Computed values

| Crystal | System | Method | Remark | Angle between the chain axis and the surface normal [deg] |
|---|---|---|---|---|
| clean Cu(100) | ordered monolayer of the thiol C12H26S (R-SH → RS* + ½ H2, R = dodecyl), coverage 3.94 molecules nm⁻², 1 per surface cell | rev-vdW-DF2 | this kind of calculation missed its lab check; without the metal adatoms that real thiolates bind; such tilts were far too large | 47 |